## tetragonal HfZrMoZn (P4mm, No. 99)
r²SCAN results
electrons per atom (filled shells, Zn 3d): 9.9
band centre from the Fermi level (filled shells, Zn 3d): -7.17 eV

## Sm2Ti2O5S2 (I4/mmm)
r²SCAN results
electrons per atom (filled shells, S 3p): 4.7
band centre from the valence band top (filled shells, S 3p): -1.69 eV

## tetragonal Hf2PtCu3 (P4mm, No. 99)
r²SCAN results
electrons per atom (filled shells, Hf 5d): 3.2
band centre from the Fermi level (filled shells, Hf 5d): -2.99 eV
electrons per atom (filled shells, Pt 5d): 8.9
band centre from the Fermi level (filled shells, Pt 5d): -4.00 eV
electrons per atom (filled shells, Cu 3d): 9.7
band centre from the Fermi level (filled shells, Cu 3d): -3.62 eV

## hexagonal MgCu2Al (P63/mmc, No. 194)
r²SCAN results
electrons per atom (filled shells, Cu 3d): 9.8
band centre from the Fermi level (filled shells, Cu 3d): -3.50 eV
electrons per atom (filled shells, Al 3p): 2.9
band centre from the Fermi level (filled shells, Al 3p): -3.20 eV

## monoclinic TmScIn2Te4 (P2/m, No. 10)
r2SCAN+rVV10 results
electrons per atom (filled shells, Te 5s): 1.7
band centre from the Fermi level (filled shells, Te 5s): -12.04 eV
electrons per atom (filled shells, Te 5p): 4.5
band centre from the Fermi level (filled shells, Te 5p): -3.59 eV

## orthorhombic PbS2O3 (Pbca, No. 61)
r2SCAN+rVV10 results
electrons per atom (filled shells, Pb 6s): 2.0
band centre from the valence band top (filled shells, Pb 6s): -5.62 eV
electrons per atom (filled shells, Pb 6p): 1.0
band centre from the valence band top (filled shells, Pb 6p): -3.54 eV
electrons per atom (filled shells, S 3p): 2.9
band centre from the valence band top (filled shells, S 3p): -2.63 eV

## monoclinic Na4PdU3N8 (C2/m, No. 12)
r²SCAN results
electrons per atom (filled shells, N 2p): 3.8
band centre from the valence band top (filled shells, N 2p): -2.72 eV

## trigonal LaMo(PO4)2 (P-3m1, No. 164)
r2SCAN+U results
electrons per atom (filled shells, La 5d): 1.0
band centre from the valence band top (filled shells, La 5d): -4.01 eV
electrons per atom (filled shells, La 4f): 0.2
band centre from the valence band top (filled shells, La 4f): -2.90 eV
electrons per atom (filled shells, Mo 4d): 4.0
band centre from the valence band top (filled shells, Mo 4d): -2.65 eV

## tetragonal Ba2CuRuO6 (I4/mmm, No. 139)
r2SCAN+U results
electrons per atom (filled shells, Ba 5p): 5.9
band centre from the Fermi level (filled shells, Ba 5p): -10.90 eV
electrons per atom (filled shells, Cu 3d): 9.1
band centre from the Fermi level (filled shells, Cu 3d): -4.23 eV
electrons per atom (filled shells, Ru 4d): 5.5
band centre from the Fermi level (filled shells, Ru 4d): -4.76 eV

## orthorhombic Y7Ru2Te2 (Imm2, No. 44)
r²SCAN results
electrons per atom (filled shells, Y 4d): 2.0
band centre from the Fermi level (filled shells, Y 4d): -1.79 eV
electrons per atom (filled shells, Ru 4d): 7.5
band centre from the Fermi level (filled shells, Ru 4d): -1.84 eV
electrons per atom (filled shells, Te 5s): 1.6
band centre from the Fermi level (filled shells, Te 5s): -12.28 eV

## Ca3MgIn2 (P4/mmm)
r²SCAN results
electrons per atom (filled shells, In 5s): 1.6
band centre from the Fermi level (filled shells, In 5s): -5.25 eV
electrons per atom (filled shells, In 5p): 2.9
band centre from the Fermi level (filled shells, In 5p): -1.49 eV

## monoclinic Cs2KCo(CN)6 (P21/c, No. 14)
r²SCAN results
electrons per atom (filled shells, Cs 5p): 6.0
band centre from the valence band top (filled shells, Cs 5p): -6.04 eV
electrons per atom (filled shells, K 3p): 6.0
band centre from the valence band top (filled shells, K 3p): -10.52 eV
electrons per atom (filled shells, Co 3d): 7.6
band centre from the valence band top (filled shells, Co 3d): -1.47 eV

## monoclinic Zr5Ti7O24 (Pc, No. 7)
r²SCAN results
electrons per atom (filled shells, Zr 4d): 1.7
band centre from the valence band top (filled shells, Zr 4d): -3.12 eV
electrons per atom (filled shells, Ti 3d): 1.9
band centre from the valence band top (filled shells, Ti 3d): -3.00 eV
electrons per atom (filled shells, O 2p): 4.9
band centre from the valence band top (filled shells, O 2p): -2.17 eV

## tetragonal CaFe4Sn6 (I-42m, No. 121)
r²SCAN results
electrons per atom (filled shells, Fe 3d): 6.9
band centre from the Fermi level (filled shells, Fe 3d): -2.64 eV
electrons per atom (filled shells, Sn 5s): 1.6
band centre from the Fermi level (filled shells, Sn 5s): -7.58 eV
electrons per atom (filled shells, Sn 5p): 2.8
band centre from the Fermi level (filled shells, Sn 5p): -3.38 eV

## hexagonal Ni6Sn2Si (P-62m, No. 189)
r²SCAN results
electrons per atom (filled shells, Si 3p): 3.1
band centre from the Fermi level (filled shells, Si 3p): -4.84 eV

## triclinic C15H13IN2OS (P-1, No. 2)
r2SCAN+rVV10 results
electrons per atom (filled shells, N 2p): 3.6
band centre from the valence band top (filled shells, N 2p): -6.56 eV
electrons per atom (filled shells, S 3p): 4.3
band centre from the valence band top (filled shells, S 3p): -1.56 eV
electrons per atom (filled shells, I 5p): 4.9
band centre from the valence band top (filled shells, I 5p): -1.70 eV

## monoclinic Ce4CNH2 (P2/m, No. 10)
r²SCAN results
electrons per atom (filled shells, N 2p): 3.8
band centre from the Fermi level (filled shells, N 2p): -3.34 eV
electrons per atom (filled shells, H 1s): 1.2
band centre from the Fermi level (filled shells, H 1s): -4.85 eV

## orthorhombic Ba4Ga3Sn (Pmm2, No. 25)
r²SCAN results
electrons per atom (filled shells, Sn 5s): 1.5
band centre from the Fermi level (filled shells, Sn 5s): -6.87 eV
electrons per atom (filled shells, Sn 5p): 3.7
band centre from the Fermi level (filled shells, Sn 5p): -1.57 eV

## LaYMn2Si4 (Pm)
r²SCAN results
electrons per atom (filled shells, Mn 3d): 5.8
band centre from the Fermi level (filled shells, Mn 3d): -2.52 eV
electrons per atom (filled shells, Si 3p): 3.0
band centre from the Fermi level (filled shells, Si 3p): -3.58 eV

## tetragonal SrRhGa6 (P4/mmm, No. 123)
r²SCAN results
electrons per atom (filled shells, Rh 4d): 8.4
band centre from the Fermi level (filled shells, Rh 4d): -2.59 eV
electrons per atom (filled shells, Ga 4s): 1.1
band centre from the Fermi level (filled shells, Ga 4s): -6.62 eV
electrons per atom (filled shells, Ga 4p): 2.1
band centre from the Fermi level (filled shells, Ga 4p): -3.39 eV

## tetragonal CmIr3P (I4mm, No. 107)
r²SCAN results
electrons per atom (filled shells, Cm 6d): 2.3
band centre from the Fermi level (filled shells, Cm 6d): -3.19 eV
electrons per atom (filled shells, Cm 5f): 7.2
band centre from the Fermi level (filled shells, Cm 5f): -2.75 eV
electrons per atom (filled shells, Ir 5d): 7.9
band centre from the Fermi level (filled shells, Ir 5d): -2.98 eV

## hexagonal Ba2Ag3Sn6 (P-62m, No. 189)
r²SCAN results
electrons per atom (filled shells, Ba 5p): 6.0
band centre from the Fermi level (filled shells, Ba 5p): -14.10 eV
electrons per atom (filled shells, Ag 4d): 9.8
band centre from the Fermi level (filled shells, Ag 4d): -5.37 eV
electrons per atom (filled shells, Sn 5s): 1.6
band centre from the Fermi level (filled shells, Sn 5s): -7.22 eV

## Ba5Au4In (P4/mmm)
r²SCAN results
electrons per atom (filled shells, Ba 5p): 6.0
band centre from the Fermi level (filled shells, Ba 5p): -14.27 eV
electrons per atom (filled shells, Au 5d): 9.9
band centre from the Fermi level (filled shells, Au 5d): -4.53 eV
electrons per atom (filled shells, In 5s): 1.7
band centre from the Fermi level (filled shells, In 5s): -4.94 eV

## tetragonal MoNi6Ga (P4/mmm, No. 123)
r²SCAN results
electrons per atom (filled shells, Ga 4p): 2.6
band centre from the Fermi level (filled shells, Ga 4p): -4.52 eV

## monoclinic RhZr2Te4 (C2/m, No. 12)
r2SCAN+rVV10 results
electrons per atom (filled shells, Rh 4d): 8.4
band centre from the Fermi level (filled shells, Rh 4d): -2.65 eV
electrons per atom (filled shells, Zr 4d): 3.1
band centre from the Fermi level (filled shells, Zr 4d): -2.74 eV
electrons per atom (filled shells, Te 5s): 1.7
band centre from the Fermi level (filled shells, Te 5s): -11.96 eV

## orthorhombic Li2Nd2Si3 (Cmcm, No. 63)
r²SCAN results
electrons per atom (filled shells, Nd 5d): 2.3
band centre from the Fermi level (filled shells, Nd 5d): -2.25 eV
electrons per atom (filled shells, Si 3p): 3.2
band centre from the Fermi level (filled shells, Si 3p): -2.44 eV

## tetragonal MgNiPt6 (P4/mmm, No. 123)
r²SCAN results
electrons per atom (filled shells, Ni 3d): 8.7
band centre from the Fermi level (filled shells, Ni 3d): -2.05 eV
electrons per atom (filled shells, Pt 5d): 9.0
band centre from the Fermi level (filled shells, Pt 5d): -3.49 eV

## tetragonal Ba2AuGa3Al4 (P-4m2, No. 115)
r²SCAN results
electrons per atom (filled shells, Ga 4p): 2.6
band centre from the Fermi level (filled shells, Ga 4p): -2.77 eV
electrons per atom (filled shells, Al 3p): 2.2
band centre from the Fermi level (filled shells, Al 3p): -3.17 eV

## monoclinic HgMn5Cl12 (C2/m, No. 12)
r2SCAN+U+rVV10 results
electrons per atom (filled shells, Hg 5d): 10
band centre from the valence band top (filled shells, Hg 5d): -5.71 eV
electrons per atom (filled shells, Mn 3d): 5.2
band centre from the valence band top (filled shells, Mn 3d): -2.78 eV
electrons per atom (filled shells, Cl 3p): 5.6
band centre from the valence band top (filled shells, Cl 3p): -2.50 eV

## tetragonal LaCu4Ag8 (I4/mmm, No. 139)
r²SCAN results
electrons per atom (filled shells, Ag 4d): 9.8
band centre from the Fermi level (filled shells, Ag 4d): -5.07 eV

## Pb2InBr5 (P21/c)
r2SCAN+rVV10 results
electrons per atom (filled shells, Pb 6s): 2.0
band centre from the valence band top (filled shells, Pb 6s): -6.94 eV
electrons per atom (filled shells, Pb 6p): 1.4
electrons per atom (filled shells, In 5s): 1.9
band centre from the valence band top (filled shells, In 5s): -2.14 eV
electrons per atom (filled shells, In 5p): 0.8

## orthorhombic ZrAgAl (Cmcm, No. 63)
r²SCAN results
electrons per atom (filled shells, Zr 4d): 3.2
band centre from the Fermi level (filled shells, Zr 4d): -2.15 eV
electrons per atom (filled shells, Ag 4d): 9.7
band centre from the Fermi level (filled shells, Ag 4d): -5.21 eV
electrons per atom (filled shells, Al 3p): 2.3
band centre from the Fermi level (filled shells, Al 3p): -3.26 eV